Calculated properties

crystal & space group & method & remark & ΔHf [eV per atom] \\
\hline
Al2PN & R3m & r2SCAN+D4 & doubtful: it includes the strain energy of another functional's geometry & -0.86 \\
tetragonal InGa₂AlAs₄ & P4̄2m & DFT-LDA & - & -0.31 \\